Simulation summary

Calculations on HfWO4 in Cmmm, orthorhombic with PET-OMat-S (machine-learned potential) (remark: doubtful: it relaxed to a cell whose proportions differ from the given one's by over 8%) yield a cell volume per atom of 12.6 A^3/atom.
With SevenNet-0 (machine-learned potential), we obtain for Ag3BSe3 in R-3c, rhombohedral (remark: doubtful: it relaxed to a cell whose proportions differ from the given one's by over 8%) a lowest zone-center optical phonon frequency (negative if imaginary) of 25.29 cm^-1.
Calculations on iron monoantimonide in P63/mmc, hexagonal (spins antiparallel between neighbouring (10-10) planes) with LDA (remark: doubtful: it includes the strain energy of another functional's geometry) yield an energy relative to the ferromagnetically initialized state of -46.27 meV per Fe atom.
With PBE+U, we obtain for V3AgYO8 in P3m1, trigonal a calculated band gap on the k-point mesh, which may exceed the true gap (0 if below 0.1 eV) of 1.29 eV.
Calculations on MgGeO2 in P4mm, tetragonal with optB88-vdW yield a calculated direct band gap of 1.700 eV.
With GFN1-xTB (tight binding), we obtain for Ge3C in P3m1, trigonal a bulk modulus of 94 GPa.
Calculations on Cs2ClBr in C2/m, monoclinic with PBE (remark: doubtful) yield a mh* (harmonic average over directions) of 2.574 mₑ.
With PET-OMAD-S (machine-learned potential), we obtain for TiNbAlC in P-6m2 (-0.8% biaxial strain in the (0001) plane) a cell volume per atom of 13.8 A^3/atom.
Calculations on zinc-blende BP in F-43m with GFN1-xTB (tight binding) yield a modulus of rigidity (Hill average) of 135.0 GPa, a Young's modulus E in the Hill approximation of 317.3 GPa, an elastic stiffness coefficient c11 of 304.5 GPa, an elastic stiffness coefficient c12 of 92.03 GPa, an elastic stiffness coefficient c44 of 158.4 GPa and a polycrystalline Poisson's ratio ν (Hill average) of 0.175. Experiment gives BP (F-43m) a shear modulus of 136 GPa, a Young's modulus of 324 GPa, a C11 of 315 GPa (zincblende), a C12 of 100 GPa (zincblende, 298 K, Brillouin scattering), a C44 of 160 GPa (zincblende, 298 K, Brillouin scattering) and a Poisson's ratio of 0.19.
With HSE06@PBE, we obtain for GaAlN2 in P3m1 (+1% biaxial strain in the (0001) plane) (remark: doubtful: the step to a band edge, which was taken from another method's bands, may not hold here) a calculated band-gap energy of 4.10 eV.
Calculations on Cs2AgBiBr6 in P4/mmm with PBEsol yield an a-axis length of 5.621 angstrom, a lattice parameter c of 11.40 angstrom, a calculated density of 4.896 g/cm³, an avg. NN distance rNN of 2.980 angstrom, a min. Ag–1NN distance of 2.811 angstrom and a distance from Ag to its farthest first-shell neighbor of 2.881 angstrom.
Calculations on Ir5B4 in P63/mmc, hexagonal (+3% (0001) biaxial strain) with PBEsol yield a (0001) out-of-plane strain of -4.371 %.
With PBE+D3(BJ), we obtain for PtZrS2Se2 in P2/m, monoclinic a mh* (harmonic average over directions) of 0.471 mₑ.
With SCAN, we obtain for α-gallium phosphate in P3121, trigonal (remark: doubtful: it includes the strain energy of another functional's geometry) a total energy with respect to the C2221 structure of -9.49 meV/atom.
Calculations on Hf2TiWN4 in P2/m with MACE-MPA-0 (machine-learned potential) yield a lowest zone-center optical phonon frequency (negative if imaginary) of -65.73 cm^-1.
Calculations on SnGeSeTe in R3m, rhombohedral with LDA yield a bulk modulus of 46 GPa.
Calculations on Mn5LaSr4O13 in Pm, monoclinic with PBE+U yield a heat of formation of -2.67 eV per atom.
With PBE, we obtain for Mo2WTa2C5 in P3m1, trigonal an electronic DOS in a window of about ±0.2 eV centered on the Fermi energy of 0.406 states/eV per atom.
Calculations on WTiO5 in I4mm, tetragonal with PW91 (remark: doubtful) yield a mh* (harmonic average over directions) of 1.446 mₑ.
Calculations on Ba2HgCuO4 in P4/mmm with PET-OMat-S (machine-learned potential) yield a cell volume per atom of 19.0 A^3/atom.
With PBE+SOC, we obtain for Ge2SbGaTe5 in P3m1, trigonal (remark: doubtful: it includes the strain energy of another functional's geometry) a heat of formation of -0.11 eV per atom.
Calculations on Mo2S2SeTe in P3m1, trigonal with PBE (remark: doubtful: it includes the strain energy of another functional's geometry) yield a heat of formation of -0.61 eV per atom.
Calculations on Mo3WS8 in Pmm2 (-1.6% biaxial strain in the (010) plane) with GFN1-xTB (tight binding) (remark: doubtful: it relaxed to a cell whose proportions differ from the given one's by over 8%) yield a calculated band-gap energy of 1.33 eV.
Calculations on TiTaNbCo9 in P4mm (+1.5% biaxial strain in the (110) plane) with PBEsol yield an a-axis length of 3.579 angstrom, a lattice parameter c of 10.84 angstrom, a calculated density of 10.19 g/cm³, an avg. NN distance rNN of 2.500 angstrom, a min. Nb–1NN distance of 2.500 angstrom and a distance from Nb to its farthest first-shell neighbor of 2.564 angstrom.